Simulation summary

formula; symmetry; case; method; remark; migration barrier for diffusion within the (100) plane (without zero-point energy) [eV]; migration barrier for diffusion within the (100) plane (with zero-point energy) [eV]
IrSi; Pnma; diffusion of interstitial I, host Si pushed off its site and replaced by I in the relaxed initial state; DFT (r2SCAN); "not checked against measurements; the lowest interstitial has a host atom off its site, which may take a high barrier to reach; the small cell strains the interstitial, raising its energy; the small cell strains the saddle, raising its energy; a lower path may have been missed; reaching this path from the most stable site may cost more"; 3.03; 3.02